formula	symmetry	system	theory	V/N [Å^3/atom]
Sc₂TlSe	R3m	-	PET-MAD-S 1.6 (machine-learned potential)	23
TaFeTe₂	P3m1	spins 120° spiral	rVV10	25
HgGaSe₂	I4/mcm	at 8 GPa	PET-MAD-S 1.6 (machine-learned potential)	21
Cs2CaCu2S4	C2/m	-	r²SCAN+SOC	26